Computed values

r²SCAN+rVV10 gives CuC6O4N8H4 [P-1] a mean Bader basin volume (Cu) of 9.4 Å³, a mean Bader basin volume (C) of 8.4 Å³, a mean Bader basin volume (O) of 15.2 Å³, a mean Bader basin volume (N) of 12.7 Å³ and a mean Bader basin volume (H) of 5.2 Å³.
r²SCAN gives KBS2O8 [P4/ncc] a mean Bader basin volume (K) of 19.1 Å³, a mean Bader basin volume (B) of 1.1 Å³, a mean Bader basin volume (S) of 3.6 Å³ and a mean Bader basin volume (O) of 15.4 Å³.